Computed values

Q: What does DFT (r2SCAN) give for the recoil ejection of Cl from the surface of Cl-modified Cu(110) (1.4 Cl nm⁻² added to the bare surface) (outward normal impulse on an outermost chlorine atom bound to the surface via 2 copper neighbors, 0.72 nm² simulation cell at 0 K) (remark: this method missed its lab check on differences between elements' cohesive energies)?
A: The unrelaxed removal energy of neutral Cl (all atoms fixed) is 3.73 eV.

Task: estimate the LAK + defect scattering theory result for interstitial C in Ni3Si [Pm-3m] (remark: not checked against measurements; may not be converged with the cell's size).
Answer: dρ_0/dc (c → 0) 31.6 μΩ cm per at.%